Computed values

Calculations on the etch step (*O)2SiF(OH) + HCl(g) → (*O)SiClF(OH) + *OH (HCl breaking the Si-O back bond) on amorphous SiO2 with 4.1 OH per nm² (at a site where one Si atom starts bonded to F at 1.59, O at 1.59, O at 1.61, O at 1.63 Å, 1.45 nm² cell) with ωB97M-V//r²SCAN+rVV10 (remark: r2SCAN+rVV10 missed its lab check on barriers; one patch of a glass that a learned potential made; one site of one small amorphous model; the reference surface relaxed to a lower form; the surface is metastable, as it has a lower form) yield an activation barrier relative to the adsorbed state of 1.31 eV, an energy of the transition state relative to the isolated reactants of 0.89 eV and an Eb,rev of 0.59 eV. With r²SCAN+rVV10//rev-vdW-DF2, we obtain for Al(N(CH3)2)2(acac)* dissociation into Al(N(CH3)2)2* and acac* on Al/Sc-terminated Al3Sc(111) (acac: acetylacetonate) (remark: the same calculation in rev-vdW-DF2 missed its lab check; DFT didn't follow the whole path) an energy barrier for the surface reaction from the adsorbed initial state of 0.96 eV and an Ea,app (from the gas-phase reactant) of -1.21 eV. With DFT (LDA), we obtain for the polar Pca2₁ phase of Hf0.5Zr0.5O2 with 9.38 cat.% Sr and compensating vacancies on 4.69% of O sites (stress-free, one quasi-random Zr15Hf14Sr3O61 cell) (remark: not checked against measurements) a mean high-frequency relative permittivity of 5.10. Calculations on nitrogen incorporated in place of oxygen in an amorphous oxide of In, Ga and Zn in the atomic ratio 3:1:1 (at an O site originally bonded to Zn at 1.91 Å, In at 2.02 Å, In at 2.03 Å) with hybrid DFT (HSE06) (remark: a learned potential made the glass; not checked against measurements, and a related check on crystals missed; a single hole may be bound too weakly; one site in one model) yield a trap depth Ec − Et (0/+) of 0.39 eV, a trap depth Ec − Et (-/0) of 0.56 eV, a trap level Et − Ev (0/+) of 1.83 eV and a trap level Et − Ev (-/0) of 1.66 eV. With r²SCAN+rVV10//rev-vdW-DF2, we obtain for the reaction Ni(Me-amd)2* → Ni(Me-amd)* + Me-amd* on Al/Ni-terminated NiAl(110) (Me-amd: N,N'-dimethylacetamidinate) (remark: this method puts whole depositions too far uphill) a reaction energy E_rxn, non-interacting separate adsorbates of 0.05 eV. Calculations on the (223) surface plane of CoSi2 (fluorite structure, unreconstructed, terrace ending in a whole Si-Co-Si layer, vicinal to (111), third lowest-energy edge termination in PBEsol at midway chemical potentials, whose least coordinated atom is Co with 4 neighbours, with 1 fewer Si atom per period than the crystal and its terraces would have) with DFT (PBEsol) (remark: not checked against measurements) yield a surface energy σ (chemical potentials midway between the pure elements' limits) of 2.14 J m⁻². With LAK on r²SCAN geometries, we obtain for an O atom (bonded to 3 Ga; 3.78 Å from the defect) at an O vacancy holding one H (charge +1; as H on metal; the missing O was bonded to 3 Ga; nearest metals Ga at 1.8 Å, Ga at 2.0 Å, Ga at 2.0 Å, Zn at 3.2 Å and Ga at 3.4 Å) in amorphous Ga-Zn mixed oxide with a molar Ga-to-Zn ratio of 5:1 (remark: such values missed their lab check; a learned potential made the glass; includes a lasting rearrangement of the glass) a ¹⁷O NMR quadrupolar coupling parameter C_Q of 5.09 MHz. With HSE06 on r²SCAN+rVV10 geometries, we obtain for wurtzite GaN with 33.3% Zn and 16.7% Ta on the cation sublattice (stress-free, one quasi-random Ga24Zn16Ta8N48 cell) (remark: this method missed its lab check) a computed energy gap (counting any defect levels) of 2.07 eV.